First-principles data

compound, space group, functional, volume per atom [A^3/atom]
CTe₂, Pa3̄, r2SCAN+rVV10, 20.5